Calculated properties

When intermetallic Hf4IrAu (P4/mmm) (+1% uniaxial strain along [001]) is calculated with r2SCAN-L, the density of electronic states g(E) within roughly 0.2 eV on either side of the Fermi level is 0.506 states/eV per atom, the total energy per atom referenced to zero strain is 0.614 meV/atom and the uniaxial tensile stress (negative in compression) is 1.002 GPa.
We ran r2SCAN+rVV10 on ordered HfSSe0.5Te0.5 (P3m1) and found that its density of electronic states g(E) within roughly 0.2 eV on either side of the Fermi level is 0.208 states/eV per atom.
We ran LDA on intermetallic IrZnCuGa (F-43m) and found that its density of electronic states g(E) within roughly 0.2 eV on either side of the Fermi level is 0.376 states/eV per atom and its mean Fermi velocity ⟨vF⟩ is 8.247 10⁵ m/s.
When YNi2P2 (P-3m1) is calculated with SCAN+rVV10, the density of electronic states g(E) within roughly 0.2 eV on either side of the Fermi level is 0.674 states/eV per atom.